First-principles data

PET-MAD-S 1.6 (machine-learned potential) run on Ga4NP2As [R3m, rhombohedral] finished: mean atomic volume = 18.5 Å³/atom